Calculated properties

formula; space group; method; min. optical phonon freq. at Γ (imag. as negative) [cm^-1]
SrZnBiH; P3m1; PBEsol; 98.61